Crystal & Space group & System & Functional & Largest spin moment on one atom [μB] \\
\hline
CrLiSe$_{2}$(11-20) surface & No. 164 & 10.9-Å-thick slab & DFT-HSE06 & 3.174 \\